First-principles data

Q: What does r²SCAN+rVV10 give for a neutral Si atom on As's site in clean GaAs(001)(2×4)-β2 (2.55 nm² cell) (remark: this method missed its lab check; a carrier lies partly on the slab's underside; may include the trapping of the dopant's carrier)?
A: The ΔE_seg from atomic layer 7 to atomic layer 1 (top layer = 1), negative if favourable is -0.20 eV, the segregation energy from the seventh atomic layer to the third atomic layer (a fourfold site) (negative if favourable) is -0.24 eV, the segregation energy from the seventh atomic layer to the third atomic layer (a threefold site next to one anion) (negative if favourable) is -0.32 eV and the energy change on moving the atom from the seventh to the fifth atomic layer, negative if favourable is 0.01 eV.